DFT results

MACE-MPA-0 (machine-learned potential) gives tetragonal CaRh2GaSi (#129) a min. optical phonon freq. at Γ (imag. as negative) of 57.73 cm⁻¹.
HSE06 gives a (100) slab of monoclinic Ba4SbI5 (#12) (10.1 Å thin film) an E_vac − E_CBM of 2.33 eV.
r²SCAN+rVV10 predicts that a substitutional antimony impurity at the tantalum site (12-fold site) in tetragonal Ta3B2 (#127) (on 1 of 18 sublattice sites) has an energy of substitution of 3.15 eV.
r²SCAN+rVV10 gives a substitutional phosphorus impurity at the oxygen site in tetragonal ZrGeO4 (#141) (on 1 of 24 sublattice sites) a computed largest gap near EF of 1.741 eV and a computed energy gap between occupied and unoccupied states of 1.056 eV.
LDA gives a (100) slab of tetragonal Sr2AlBiO6 (#87) (5.6 Å thin film) an ionization potential (IP) of 5.06 eV.
PBEsol predicts that Al substituting for Zn (6-fold site) in Zn2VO4 (Imma) (1 in 8) has an energy of substitution of -4.06 eV.
HSE06 predicts that the (110) surface of MgNi2Ga (P4/mmm) (8.3 Å film) has a computed E_gap of 0.00 eV.
HSE06 predicts that the (110) surface of TiRuRhZn (P4mm) (6.5 Å film) has a computed E_gap of 0.00 eV.
PBEsol predicts that a neutral O vacancy (next to 1 Ge) in LaAlGeO5 (C2/c) (48-atom cell, from the pure elements) has an energy of formation of 3.59 eV.
PBEsol predicts that monoclinic GaSi3C3N (#6) has a shear modulus (VRH average) of 162.5 GPa, an E_Hill of 389.4 GPa, a ν_VRH of 0.198, a Vickers hardness predicted by an empirical model of 24.54 GPa, a longitudinal sound velocity vl (polycrystalline) of 10.35 km s⁻¹ and a S-wave velocity of the polycrystalline material of 6.354 km s⁻¹.
HSE06 gives a substitutional gold impurity at the tungsten site in hP12-WB2 (#194) (on 1 of 16 sublattice sites) a DOS within ~0.4 eV of EF of 0.208 states/eV per atom.
vdW-DF gives a (110) slab of orthorhombic MnFe3PtPd (#25) (6.4 Å thin film) (remark: doubtful: it includes the strain energy of another functional's geometry) a specific surface energy of 1.73 J/m^2.
HSE06 gives a (110) slab of tetragonal V3Cr (#123) (8.2 Å thin film) a work function φ of 4.88 eV.
PBEsol predicts that monoclinic Sc4CN (#12) has a min. optical phonon freq. at Γ (imag. as negative) of 194.3 cm⁻¹.
TPSS gives rhombohedral GeBi2Se4 (#160) (remark: doubtful: it includes the strain energy of another functional's geometry) an enthalpy of formation of -0.35 eV/atom.
PBEsol gives a (110) slab of tetragonal Sc4Rh3Cu (#123) (11.2 Å thin film) a specific surface energy of 1.68 J/m^2.